diamond-cubic Ge (Fd-3m), interstitial Co, at the measured lattice, charge +1, spin 1, about Td symmetry, nucleus: Co with 10 Ge at 2.52 to 2.85 Å, part of the defect and with the most spin
functional: HSE06
remark: not checked against measurements
e²Qq/h (⁵⁹Co): 0.00 MHz

gas-phase dissociative electron attachment e⁻ + GeH3(OtBu) → GeH2(OtBu) + H⁻
functional: CCSD(T)//ωB97X-D3(BJ)
remark: not checked against measurements
thermodynamic threshold (T = 0 K): 2.82 eV

AlN(10-10), with one F on each top Al and one H on each top N, Cl atom (bonded to Mo; accepting 2 H bonds from N; one of 2 alike) of intact adsorbed MoO2Cl2, coverage 1.08 per nm²
functional: r2SCAN ΔSCF on r2SCAN+rVV10 geometries
remark: not checked against measurements
ΔBE(Cl 2p3/2) vs. Cl bonded to Mo in MoO2Cl2(g): -1.78 eV
initial-state component of the Cl 2p3/2 binding energy shift with respect to Cl bound to Mo in gaseous MoO2Cl2: -0.73 eV
final-state contribution to the Cl 2p3/2 core-level shift relative to Cl bonded to Mo in gas-phase MoO2Cl2: -1.05 eV

monoclinic HfO2, Si on the Hf site paired with an O-site vacancy, O site in a shell of 3 Hf, mean radius 2.08 Å, charge states +1 and 0 with net moments of 1 μB and 0 μB respectively, the 0 state being metastable
functional: HSE06
remark: one charge is never the lowest (negative U); such barriers missed their lab check, and real ones can be far lower
classical thermal barrier for electron capture from the 1D configuration-coordinate model, starting charge state +1: 0.00 eV
non-radiative electron-capture barrier by Marcus theory, starting from charge state +1: 0.01 eV

elementary step *AlF + *H → *Al + *HF over Rh(100)
functional: harmonic transition-state theory on RPBE//rev-vdW-DF2
remark: no saddle was found on the path
log10 of the forward rate coefficient in s⁻¹ per surface site at 200 °C, for unit coverages of the reactants: -8.4
log10 of the forward rate coefficient in s⁻¹ per surface site at 300 °C, for unit coverages of the reactants: -4.3
log10 of the forward rate coefficient in s⁻¹ per surface site at 400 °C, for unit coverages of the reactants: -1.4

bond scission in a free Cr(CO)4(N2) molecule to form Cr(CO)4 and N2
functional: PBE0-D3(BJ)//ωB97X-D3(BJ)
remark: not checked against measurements
dissociation energy at 0 K: 0.96 eV

the reactant complex of the gas-phase ligand exchange TaHCl4 + AlH3 → TaH2Cl3 + AlH2Cl, singlet
functional: ωB97M-V//ωB97X-D3(BJ)
remark: not checked against measurements
H_rel (298 K, separated reactants as zero): -113.9 kJ mol⁻¹

vacancy-compensated Be-doped Pca2₁ Hf0.5Zr0.5O2, Be on 3.12% of cation sites and vacancies on 1.56% of O sites, on a (001) polar-phase template at -2% epitaxial strain, in its own energetically favored orientation, one Zr16Hf15BeO63 quasirandom configuration
functional: r2SCAN+rVV10
average Bader charge of Be: 1.76 e
average Bader charge of Hf: 2.73 e
average Bader charge of Zr: 2.69 e
average Bader charge of O: -1.36 e